Calculated properties

At the DFT (r2SCAN) level, an O atom (bonded to 1 In, 2 Ga and 1 Zn; 3.07 Å from the defect) at an O vacancy holding two H (charge +2; as one H on metal and a hydroxyl; the missing O was bonded to 1 In and 2 Ga; nearest metals Ga at 1.9 Å, In at 1.9 Å, Ga at 3.1 Å, Ga at 3.2 Å and Ga at 3.6 Å) in a-In–Ga–Zn–O with cation ratio In:Ga:Zn = 2:3:1 (remark: not checked against measurements; a learned potential made the glass; includes a lasting rearrangement of the glass; without the cell's charged background, about 0.2 eV higher per unit of positive charge; with the core hole its sign may differ) shows an initial-state contribution to the O 1s binding energy shift from the average over O atoms in the defect-free film of -0.03 eV and an initial-state chemical shift of the O 1s XPS binding energy from the same atom's defect-free value of -0.27 eV.
According to DFT (r2SCAN), an O atom (bonded to 3 Ga; 2.86 Å from the defect) at an O vacancy with one H 2.3 Å away (charge -1; as H on metal; the missing O was bonded to 3 Ga; the metals nearest to the vacant site are Ga at 1.0 Å, Ga at 1.7 Å, Ga at 3.0 Å, Ga at 3.5 Å and Ga at 3.6 Å) in Ga<sub>2</sub>O<sub>3</sub> in the amorphous phase (remark: not checked against measurements; a learned potential made the glass; metals trap two of the electrons; includes a lasting rearrangement of the glass; without the cell's charged background, about 0.2 eV higher per unit of positive charge; with the core hole its sign may differ) has an initial-state contribution to the O 1s binding energy shift from the average over O atoms in the defect-free film of -0.25 eV and an initial-state chemical shift of the O 1s XPS binding energy from the same atom's defect-free value of 0.29 eV.
According to DFT (r2SCAN), an O atom (bonded to 4 In; 3.10 Å from the defect) at interstitial H (charge -1; as a hydroxyl; nearest metals In at 2.5 Å, In at 2.7 Å, In at 2.9 Å, In at 2.9 Å and In at 3.1 Å) in In<sub>2</sub>O<sub>3</sub> in the amorphous phase (remark: not checked against measurements; a learned potential made the glass; the structure isn't a minimum in HSE06; it may ionize in a larger cell; metals trap two of the electrons, and in HSE06 such forms are almost never as stable as charge +1; without the cell's charged background, about 0.2 eV higher per unit of positive charge; with the core hole its sign may differ) has an initial-state contribution to the O 1s binding energy shift from the average over O atoms in the defect-free film of -0.16 eV and an initial-state chemical shift of the O 1s XPS binding energy from the same atom's defect-free value of -0.43 eV.
At the DFT (r2SCAN) level, an O atom (bonded to 2 In and 2 Zn; 3.86 Å from the defect) at interstitial H (charge -1; as H on metal; nearest metals Zn at 1.8 Å, In at 1.9 Å, In at 2.9 Å, In at 3.3 Å and In at 3.4 Å) in a-In–Ga–Zn–O with cation ratio In:Ga:Zn = 10:1:1 (remark: not checked against measurements; a learned potential made the glass; the structure isn't a minimum in HSE06; usually not the lowest form at this charge; without the cell's charged background, about 0.2 eV higher per unit of positive charge; with the core hole its sign may differ) shows an initial-state contribution to the O 1s binding energy shift from the average over O atoms in the defect-free film of -0.40 eV and an initial-state chemical shift of the O 1s XPS binding energy from the same atom's defect-free value of -0.13 eV.
According to DFT (r2SCAN), an O atom (bonded to 1 In, 1 Ga and 1 Zn; 3.72 Å from the defect) at an O vacancy (charge 0; the missing O was bonded to 2 In and 1 Ga; nearest metals Ga at 1.5 Å, In at 1.7 Å, In at 2.2 Å, Ga at 3.3 Å and Ga at 3.5 Å) in a-In–Ga–Zn–O with cation ratio In:Ga:Zn = 1:1:2 (remark: not checked against measurements; a learned potential made the glass; with the core hole its sign may differ) has an initial-state contribution to the O 1s binding energy shift from the average over O atoms in the defect-free film of -0.30 eV and an initial-state chemical shift of the O 1s XPS binding energy from the same atom's defect-free value of -0.41 eV.
At the DFT (r2SCAN) level, an O atom (bonded to 1 In and 3 Zn; 2.56 Å from the defect) at an O vacancy holding one H (charge -1; as H on metal; the missing O was bonded to 1 In and 3 Zn; nearest metals In at 1.7 Å, Zn at 1.9 Å, Zn at 2.0 Å, Zn at 2.2 Å and Zn at 3.1 Å) in In-Zn-O in the amorphous phase (In:Zn at. ratio 1:3) (remark: not checked against measurements; a learned potential made the glass; it may ionize in a larger cell; metals trap two of the electrons, and in HSE06 such forms are almost never as stable as charge +1; without the cell's charged background, about 0.2 eV higher per unit of positive charge; with the core hole its sign may differ) shows an initial-state contribution to the O 1s binding energy shift from the average over O atoms in the defect-free film of -0.11 eV and an initial-state chemical shift of the O 1s XPS binding energy from the same atom's defect-free value of 0.00 eV.
At the DFT (r2SCAN) level, an O atom (bonded to 2 Ga and 1 Zn; 3.78 Å from the defect) at an O vacancy holding two H (charge +2; as one H on metal and a hydroxyl; the missing O was bonded to 1 In, 1 Ga and 1 Zn; nearest metals Ga at 2.0 Å, In at 2.2 Å, Zn at 2.2 Å, Ga at 3.2 Å and Ga at 3.8 Å) in a-In–Ga–Zn–O with cation ratio In:Ga:Zn = 1:4:1 (remark: not checked against measurements; a learned potential made the glass; without the cell's charged background, about 0.2 eV higher per unit of positive charge; with the core hole its sign may differ) shows an initial-state contribution to the O 1s binding energy shift from the average over O atoms in the defect-free film of -0.70 eV and an initial-state chemical shift of the O 1s XPS binding energy from the same atom's defect-free value of -0.05 eV.
According to DFT (r2SCAN), an O atom (bonded to 3 Ga and 1 Zn; to 2 Ga and 1 Zn without the defect; 3.84 Å from the defect) at interstitial H (charge +1; as a hydroxyl; nearest metals Ga at 2.5 Å, Ga at 2.5 Å, Zn at 2.9 Å, In at 3.0 Å and In at 4.0 Å) in a-In–Ga–Zn–O with cation ratio In:Ga:Zn = 1:2:1 (remark: not checked against measurements; a learned potential made the glass; includes a lasting rearrangement of the glass; without the cell's charged background, about 0.2 eV higher per unit of positive charge; with the core hole its sign may differ) has an initial-state contribution to the O 1s binding energy shift from the average over O atoms in the defect-free film of -0.18 eV and an initial-state chemical shift of the O 1s XPS binding energy from the same atom's defect-free value of 0.11 eV.
At the DFT (r2SCAN) level, an O atom (of a hydroxyl; neighbours Ga at 1.86 Å (which has 5 O), Ga at 1.94 Å (5 O); H at 0.997 Å; 1.0 Å from the defect) at interstitial H (charge +1; as a hydroxyl; nearest metals Ga at 2.3 Å, Ga at 2.3 Å, Ga at 2.5 Å, Ga at 3.3 Å and Ga at 3.3 Å) in Ga-Zn-O in the amorphous phase (Ga:Zn at. ratio 5:1) (remark: not checked against measurements; a learned potential made the glass; without the cell's charged background, about 0.2 eV higher per unit of positive charge; with the core hole its sign may differ) shows an initial-state contribution to the O 1s binding energy shift from the average over O atoms in the defect-free film of 0.54 eV and an initial-state chemical shift of the O 1s XPS binding energy from the same atom's defect-free value of 1.15 eV.
At the DFT (r2SCAN) level, an O atom (bonded to 3 In and 1 Ga; 3.32 Å from the defect) at an O vacancy holding one H (charge -1; as H on metal; the missing O was bonded to 3 In and 1 Zn; nearest metals In at 1.7 Å, Zn at 1.7 Å, In at 2.1 Å, In at 2.5 Å and Ga at 3.6 Å) in InGaZnO<sub>4</sub> in the amorphous phase (remark: not checked against measurements; a learned potential made the glass; it may ionize in a larger cell; metals trap two of the electrons, and in HSE06 such forms are almost never as stable as charge +1; without the cell's charged background, about 0.2 eV higher per unit of positive charge; with the core hole its sign may differ) shows an initial-state contribution to the O 1s binding energy shift from the average over O atoms in the defect-free film of 0.14 eV and an initial-state chemical shift of the O 1s XPS binding energy from the same atom's defect-free value of -0.12 eV.
According to DFT (r2SCAN), an O atom (bonded to 2 In and 1 Ga; 2.77 Å from the defect) at interstitial H (charge -1; as H on metal; nearest metals Ga at 1.6 Å, Ga at 1.9 Å, Zn at 3.1 Å, In at 3.1 Å and Ga at 3.4 Å) in a-In–Ga–Zn–O with cation ratio In:Ga:Zn = 2:1:2 (remark: not checked against measurements; a learned potential made the glass; usually not the lowest form at this charge; includes a lasting rearrangement of the glass; without the cell's charged background, about 0.2 eV higher per unit of positive charge; with the core hole its sign may differ) has an initial-state contribution to the O 1s binding energy shift from the average over O atoms in the defect-free film of -0.13 eV and an initial-state chemical shift of the O 1s XPS binding energy from the same atom's defect-free value of 0.22 eV.
At the DFT (r2SCAN) level, an O atom (bonded to 3 In; to 3 In and 1 Zn without the defect; 1.87 Å from the defect) at an O vacancy (charge +2; the missing O was bonded to 3 In; nearest metals In at 2.1 Å, In at 2.5 Å, In at 2.8 Å, Zn at 3.0 Å and Zn at 3.3 Å) in In-Zn-O in the amorphous phase (In:Zn at. ratio 2:1) (remark: not checked against measurements; a learned potential made the glass; includes a lasting rearrangement of the glass; without the cell's charged background, about 0.2 eV higher per unit of positive charge; with the core hole its sign may differ) shows an initial-state contribution to the O 1s binding energy shift from the average over O atoms in the defect-free film of 0.33 eV and an initial-state chemical shift of the O 1s XPS binding energy from the same atom's defect-free value of 0.33 eV.
At the DFT (r2SCAN) level, an O atom (bonded to 3 In; 3.10 Å from the defect) at two interstitial H from a split H2 (charge 0; as one H on metal and a hydroxyl; the metals nearest to either H are In at 1.8 Å, Zn at 2.3 Å, In at 2.6 Å, In at 2.8 Å and In at 3.2 Å) in In-Zn-O in the amorphous phase (In:Zn at. ratio 5:1) (remark: not checked against measurements; a learned potential made the glass; with the core hole its sign may differ) shows an initial-state contribution to the O 1s binding energy shift from the average over O atoms in the defect-free film of 0.04 eV and an initial-state chemical shift of the O 1s XPS binding energy from the same atom's defect-free value of 0.00 eV.
At the DFT (r2SCAN) level, an O atom (bonded to 3 Ga; 3.26 Å from the defect) at an O vacancy (charge +2; the missing O was bonded to 1 In and 2 Ga; nearest metals In at 2.3 Å, Ga at 2.5 Å, Ga at 2.9 Å, Ga at 3.1 Å and Ga at 3.3 Å) in amorphous In-Ga oxide (In:Ga = 1:5) (remark: not checked against measurements; a learned potential made the glass; includes a lasting rearrangement of the glass; without the cell's charged background, about 0.2 eV higher per unit of positive charge; with the core hole its sign may differ) shows an initial-state contribution to the O 1s binding energy shift from the average over O atoms in the defect-free film of 0.55 eV and an initial-state chemical shift of the O 1s XPS binding energy from the same atom's defect-free value of 0.09 eV.
At the DFT (r2SCAN) level, an O atom (bonded to 1 In, 1 Ga and 2 Zn; 2.78 Å from the defect) at an O vacancy holding one H (charge -1; as H on metal; the missing O was bonded to 1 In and 2 Zn; nearest metals Zn at 1.6 Å, Zn at 1.8 Å, In at 1.8 Å, In at 2.8 Å and Zn at 2.8 Å) in a-In–Ga–Zn–O with cation ratio In:Ga:Zn = 1:1:4 (remark: not checked against measurements; a learned potential made the glass; metals trap two of the electrons, and in HSE06 such forms are almost never as stable as charge +1; without the cell's charged background, about 0.2 eV higher per unit of positive charge; with the core hole its sign may differ) shows an initial-state contribution to the O 1s binding energy shift from the average over O atoms in the defect-free film of 0.26 eV and an initial-state chemical shift of the O 1s XPS binding energy from the same atom's defect-free value of -0.20 eV.
At the DFT (r2SCAN) level, an O atom (bonded to 4 In; 2.63 Å from the defect) at an O vacancy with one H 2.2 Å away (charge -1; as H on metal; the missing O was bonded to 4 In; the metals nearest to the vacant site are In at 1.8 Å, In at 2.0 Å, In at 2.4 Å, In at 2.6 Å and In at 3.7 Å) in a-In–Ga–Zn–O with cation ratio In:Ga:Zn = 3:1:1 (remark: not checked against measurements; a learned potential made the glass; it may ionize in a larger cell; metals trap two of the electrons, and in HSE06 such forms are almost never as stable as charge +1; without the cell's charged background, about 0.2 eV higher per unit of positive charge; with the core hole its sign may differ) shows an initial-state contribution to the O 1s binding energy shift from the average over O atoms in the defect-free film of -0.28 eV and an initial-state chemical shift of the O 1s XPS binding energy from the same atom's defect-free value of -0.16 eV.